Calculated properties

Crystal & Case & Functional & Remark & ħΩ (charge -2, -2/-3 configuration coordinate) [meV] & ħΩ (charge -3, -2/-3 configuration coordinate) [meV] \\
\hline
ferroelectric orthorhombic HfO$_{2}$ & $\mathrm{Va_{Hf}}$, total spin moment of 0 μB in the -2 charge state and 1 μB in the -3 charge state, with a metastable structure in the -3 charge state & r2SCAN & one charge is never the lowest (negative U); one vibration describes it poorly; such values missed their lab check & 74 & 46 \\